DFT results

r2SCAN molecular dynamics gives one impact of a neutral 5 eV Cl atom on clean (111)-oriented copper surface (incident along the normal, aimed at a point 0.1 Å from the highest Cu atom, on a line that passes 0.10 Å from Cu at the top and 1.36 Å from Cu 2.1 Å below the top, slab at 0 K) (remark: the total energy wasn't well conserved; one trajectory, not a mean) a maximum recoil energy of any Cu target atom of 5.92 eV.